First-principles data

Compound & Case & Method & Remark & Result \\
\hline
amorphous gallium-zinc oxide (5:1 Ga:Zn) & Ga atom (bonded to 5 O; 3.12 Å from the defect) at interstitial H (charge -1; as a hydroxyl; nearest metals Ga at 2.2 Å, Zn at 2.5 Å, Ga at 2.5 Å, Ga at 2.7 Å and Ga at 3.1 Å) & LAK on r²SCAN geometries & such values missed their lab check; a learned potential made the glass; metals trap two of the electrons; includes a lasting rearrangement of the glass & ⁷¹Ga QCC (C_Q) -17.4 MHz \\
amorphous In-Ga-Zn oxide (In:Ga:Zn = 1:4:1) & Ga atom (neighbours O at 1.77, 1.83, 1.85 and 2.10 Å; nearest metal Ga at 2.79 Å; 2.94 Å from the defect) at an O vacancy (charge +2; the missing O was bonded to 3 Ga; nearest metals Ga at 2.3 Å, Ga at 2.3 Å, Ga at 2.9 Å, Zn at 3.0 Å and Ga at 3.0 Å) & HSE06 on r²SCAN geometries & such values missed their lab check; a learned potential made the glass; includes a lasting rearrangement of the glass & ⁷¹Ga QCC (C_Q) 36.7 MHz; η (EFG) 0.75 \\